Simulation summary

Calculations on one HF molecule in low-density amorphous form of SiO₂ (at one cell's bottleneck, in a ring of 11 Si and 11 O atoms, centred 2.77 Å from the nearest atom of the undisturbed glass, closest contact H to O 1.93 Å) with PBE0-D3(BJ) on r²SCAN+rVV10 geometries (remark: not checked against measurements; the glass is a bond-switching model; one of the path's saddles is unconfirmed, so the barrier may be too low; a lower path may be missing) yield an ETS − E_gas for permeation (TS: highest point of the easiest path through the glass, gas: free-gas reference state) of -0.20 eV and a migration energy Em (deepest site to the peak of the lowest-barrier path across the glass) of 0.21 eV.

With r²SCAN + harmonic transition-state theory, we obtain for an O vacancy near the interface of SiO2 on Si(001) (5.9 Å into the amorphous SiO2 from interface 1, total charge 0, reaction: Si-Si + HF → Si-F + H-Si) (remark: one path at one site in one model; only H's modes are counted; no tunnelling; not checked against measurements) a hydrogen/deuterium rate ratio of the forward reaction at 125 °C of 3.2, a hydrogen/deuterium rate ratio of the forward reaction at 400 °C of 2.1, a kH/kD for the reverse reaction at 125 °C of 2.4 and a kH/kD for the reverse reaction at 400 °C of 1.8.

With transition-state theory on r²SCAN+rVV10, we obtain for Cl_1 on W(110) (remark: this method missed its lab check on barriers) an adatom hop rate per path along the easy diffusion direction at 25 °C of 8.1e+08 s⁻¹, an adatom hop rate per path along the easy diffusion direction at 100 °C of 4.5e+09 s⁻¹, an adatom hop rate per path along the easy diffusion direction at 250 °C of 3.2e+10 s⁻¹ and an adatom hop rate per path along the easy diffusion direction at 400 °C of 9.4e+10 s⁻¹.

Calculations on a Si atom (in C3H9Si; bonded to 3 C, and to O of the surface) of the adsorbed product of the step O-H* + SiMe3(NMe2) → O-SiMe3* + HNMe2 on hydroxylated wurtzite ZnO(0001) (5.6 bridging OH/nm²) (coverage 0.92 per nm²) with PBEsol ΔSCF on r²SCAN+rVV10 geometries (remark: its lab check passed, but had no case like this; the slab has an unscreened polarization field; the slab's own field lowers the top's lines by roughly 0.2 eV against the substrate's; the product may have lower forms) yield a Si 2p3/2 core-electron binding energy (CEBE) from the adsorbate-free substrate's vacuum level on a scale anchored to one measured line of 104.10 eV.